Calculated properties

We ran LAK on a Bi-for-Si substitution in Pt3Li4Si (space group R32) (1 in 4) and found that its mean density of states in a window of roughly ±0.4 eV centred on EF is 0.250 states/eV per atom.